First-principles data

| crystal | system | theory | total spin population on the In atoms [electrons] | total spin population on the N atoms [electrons] | total spin population on the O atoms [electrons] |
|---|---|---|---|---|---|
| cubic indium oxide | N-N pair (N_O–N_O), q = +1, S = 1/2, approximately C2 symmetry | DD-PBE0 on HSE06 geometries | 0.03 | 0.88 | 0.09 |